{"compound": "Sr₂ZnWO₆", "space_group": "I4/m", "system": "(100) slab, 11.1 Å slab", "method": "HSE06 hybrid DFT", "γ_surf [J/m²]": 1.0}
{"compound": "PdSnS₄", "space_group": "P1̄", "method": "r2SCAN+D3(BJ)", "cell parameter a [Å]": 3.602, "unit cell dimension b [Å]": 5.902, "lattice constant c [Å]": 6.183, "calculated density [g/cm^3]": 4.770, "nearest-neighbor distance averaged over all atoms [Å]": 2.425, "average distance between Pd and its 6 nearest neighbours [Å]": 2.402}
{"compound": "PdSe₆Br₂", "space_group": "P1̄", "system": "Cl substitutional on Br (ClBr), 1 of 6 replaced", "method": "DFT-LDA", "remark": "doubtful: it includes the strain energy of another functional's geometry", "ΔE_sub [eV]": 0.0}
{"compound": "IrB", "space_group": "P6̄m2", "system": "(112̄0) slab, 13.6 Å slab", "method": "optB86b-vdW", "remark": "doubtful: it includes the strain energy of another functional's geometry", "γ_surf [J/m²]": 2.6}
{"compound": "MgScCuZn", "space_group": "F4̄3m", "system": "(110) slab, 6.8 Å slab", "method": "HSE06 hybrid DFT", "calculated band gap Eg [eV]": 0.0}
{"compound": "Nb₄B₂SnGe", "space_group": "P6̄m2", "method": "HISS", "D(E) averaged from about 0.2 eV below to about 0.2 eV above EF [states/eV per atom]": 0.429}
{"compound": "Co4PtNi4", "space_group": "I4/mmm", "system": "neutral Co vacancy, 27-atom cell", "method": "r2SCAN meta-GGA", "D(E) averaged from about 0.4 eV below to about 0.4 eV above EF [states/eV per atom]": 0.886, "DOS spin polarization near EF [%]": -67.22, "net spin magnetization integrated over the cell [μ_B]": 30.98, "largest atomic spin magnetic moment [μ_B]": 2.091}
{"compound": "CuAgHgSiSe2Te2", "space_group": "Aem2", "method": "GGA-PBEsol", "remark": "doubtful: the gap is so narrow that the bands may be inverted", "average electron effective mass [m0]": 0.04}
{"compound": "Sr₅As₃", "space_group": "P6₃/mcm", "system": "Ge substitutional on As (GeAs), 1 of 12 replaced", "method": "r2SCAN+D3(BJ)-ATM", "D(E) averaged from about 0.4 eV below to about 0.4 eV above EF [states/eV per atom]": 0.242}
{"compound": "InGa₂Al₃P₆", "space_group": "P4̄m2", "system": "neutral Ga interstitial (Gaᵢ), 24 atoms/cell", "method": "HSE06 hybrid DFT", "remark": "doubtful", "net spin magnetization integrated over the cell [μ_B]": 0.000, "largest atomic spin magnetic moment [μ_B]": 0.000}
{"compound": "CsCl-type CoAl", "method": "DFT-LDA", "atomic volume [Å3/atom]": 11}
{"compound": "TiNb4TaC6", "space_group": "P1", "system": "neutral Nb vacancy (site 4 of 4), 36-atom cell, from the pure elements", "method": "GGA-PBEsol", "remark": "doubtful: it relaxed to a cell whose proportions differ from the given one's by over 8%", "defect formation enthalpy ΔHf [eV]": 5.4}
{"compound": "Mg₃Y₃PdCuAl", "space_group": "P3", "system": "neutral Mg vacancy (VMg), 27 atoms/cell", "method": "HSE06 hybrid DFT", "D(E) averaged from about 0.4 eV below to about 0.4 eV above EF [states/eV per atom]": 0.612}
{"compound": "NaZr2AsTe2", "space_group": "R-3m", "method": "r2SCAN meta-GGA", "E_f [eV atom⁻¹]": -1.2}
{"compound": "Ni2CuAl3", "space_group": "P4/mmm", "method": "SevenNet-l3i5 (machine-learned potential)", "bulk elastic modulus [GPa]": 151}
{"compound": "Ba2Na2SeSF2", "space_group": "Imma", "method": "GGA-PBEsol", "average electron effective mass [m0]": 0.34}